[PET-OMat-S (machine-learned potential)] V₅Al₄ [#139]: formation energy = -0.17 eV/atom